Computed values

Calculations on a neutral Ni vacancy in LaNiSi in I41md (30-atom cell) with r2SCAN yield an average DOS within approximately ±0.4 eV of the Fermi level of 0.728 states/eV per atom. Calculations on the point defect H_{i}⁰ in zirconium(III) nitride in I4/mmm ((001)-oriented, in-plane biaxial strain of -0.75%, supercell size 32 atoms) with rev-vdW-DF2 yield an average DOS within approximately ±0.4 eV of the Fermi level of 0.310 states/eV per atom. Calculations on CsW2O6 in Fd-3m with PBE yield an average DOS within approximately ±0.4 eV of the Fermi level of 0.501 states/eV per atom. With AM05, we obtain for Hf4Co7Ge6 in Im-3m an average DOS within approximately ±0.4 eV of the Fermi level of 0.454 states/eV per atom. Calculations on CaMgGe2Si2 in R3m with LDA yield an average DOS within approximately ±0.4 eV of the Fermi level of 0.221 states/eV per atom. With r2SCAN, we obtain for a neutral Nb-on-In antisite in Nb6AlIn in Pm-3 (32-atom cell) an average DOS within approximately ±0.4 eV of the Fermi level of 1.133 states/eV per atom. With PBE, we obtain for the point defect W_{Sc} (site 2 of 5) in ScZr in P3m1 (W doping level: 20%) an average DOS within approximately ±0.4 eV of the Fermi level of 1.383 states/eV per atom. Calculations on the point defect Va_{Pt}⁰ in Ru3Pt in Imm2 (periodic cell with 36 atoms) with PBEsol yield an average DOS within approximately ±0.4 eV of the Fermi level of 1.064 states/eV per atom. Calculations on the point defect Sn_{P} in Ga4N3P in P3m1 (substitution level 1/4) with PBEsol yield an average DOS within approximately ±0.4 eV of the Fermi level of 0.129 states/eV per atom. Calculations on P substituting for Se (site 1 of 3) in TiPt2Se6 in P-3m1 (1 in 24) with PBE+D3(BJ) yield an average DOS within approximately ±0.4 eV of the Fermi level of 0.307 states/eV per atom. With PBE+D3(BJ), we obtain for vanadium replacing W in NbWSe4 in P-6m2 (substitution level 1/4) (remark: doubtful) an average DOS within approximately ±0.4 eV of the Fermi level of 0.526 states/eV per atom. Calculations on a neutral Ag vacancy in AgCuAl in Imm2 (27-atom cell) with PBEsol yield an average DOS within approximately ±0.4 eV of the Fermi level of 0.250 states/eV per atom. With r2SCAN, we obtain for the point defect P_{Ge} (site 9 of 12) in Ge3C in R3m (P doping level: 8.33%) an average DOS within approximately ±0.4 eV of the Fermi level of 0.129 states/eV per atom. With PBE, we obtain for the point defect F_{i}⁰ in ordered Sn0.125Si0.375Ge0.5 in P3m1 (periodic cell with 32 atoms) an average DOS within approximately ±0.4 eV of the Fermi level of 0.085 states/eV per atom. With r2SCAN, we obtain for the point defect Ag_{Pd} in ThPd4Al8 in C2/m (substitution level 1/8) an average DOS within approximately ±0.4 eV of the Fermi level of 0.306 states/eV per atom. With PBE, we obtain for KNa4Ba in P-6m2 an average DOS within approximately ±0.4 eV of the Fermi level of 0.749 states/eV per atom. With PBEsol, we obtain for the point defect Bi_{Ru} in rutile ruthenia (Bi doping level: 12.5%) an average DOS within approximately ±0.4 eV of the Fermi level of 0.632 states/eV per atom. Calculations on Al substituting for In in hcp In in P63/mmc (1 in 36) with PBE yield an average DOS within approximately ±0.4 eV of the Fermi level of 0.486 states/eV per atom. With r2SCAN, we obtain for a MnP-type palladium monogermanide(010) slab in Pnma (8.9 Å thin film) an average DOS within approximately ±0.4 eV of the Fermi level of 0.412 states/eV per atom. Calculations on the point defect Mo_{Nb}⁰ in TaNb2MoAl12 in Pmmm (periodic cell with 32 atoms) with PBEsol yield an average DOS within approximately ±0.4 eV of the Fermi level of 0.343 states/eV per atom. Calculations on the point defect Va_{N}⁰ (next to 6 Hf) in ordered Hf0.75Zr0.25N in Pm-3m (periodic cell with 32 atoms) with LDA yield an average DOS within approximately ±0.4 eV of the Fermi level of 0.323 states/eV per atom. Calculations on In2NAs in R3m with PBE yield an average DOS within approximately ±0.4 eV of the Fermi level of 0.193 states/eV per atom. Calculations on the point defect Zr_{Ti} in α-titanium in P63/mmc (substitution level 1/36) with r2SCAN yield an average DOS within approximately ±0.4 eV of the Fermi level of 1.076 states/eV per atom. Calculations on CoNiSi4 in P-1 with PBE yield an average DOS within approximately ±0.4 eV of the Fermi level of 0.186 states/eV per atom. Calculations on the point defect Va_{Al}⁰ in GaAlNP in Pmm2 (periodic cell with 32 atoms) with PBEsol (remark: doubtful) yield an average DOS within approximately ±0.4 eV of the Fermi level of 0.150 states/eV per atom. Calculations on WMoCSi in P3m1 with vdW-DF-cx yield an average DOS within approximately ±0.4 eV of the Fermi level of 0.442 states/eV per atom. With PBEsol, we obtain for Co2HfSi2 in I4/mmm an average DOS within approximately ±0.4 eV of the Fermi level of 0.547 states/eV per atom. With PBE, we obtain for the point defect Cl_{B} (site 3 of 3) in hP12-tungsten diboride in P63/mmc (Cl doping level: 12.5%) an average DOS within approximately ±0.4 eV of the Fermi level of 0.366 states/eV per atom. With r²SCAN+rVV10, we obtain for F substituting for B (site 2 of 2) in ThCr2B6 in Immm (16.7% F) an average DOS within approximately ±0.4 eV of the Fermi level of 0.341 states/eV per atom, a spin polarisation near the Fermi level of 5.37 % and a net spin magnetisation per cell of 2.251 Bohr magnetons. With PBEsol, we obtain for the point defect Va_{Si}⁰ (next to 4 Ge) in Si2CGe in Pmm2 (periodic cell with 32 atoms) (remark: doubtful) an average DOS within approximately ±0.4 eV of the Fermi level of 0.193 states/eV per atom. Calculations on Ru3IrO8 in C2/m with PBE yield an average DOS within approximately ±0.4 eV of the Fermi level of 0.533 states/eV per atom. With LDA, we obtain for In2GaP2Bi in P3m1 ((0001) biaxial strain ε_∥ = -1%, ordered-cell indexing) an average DOS within approximately ±0.4 eV of the Fermi level of 0.074 states/eV per atom.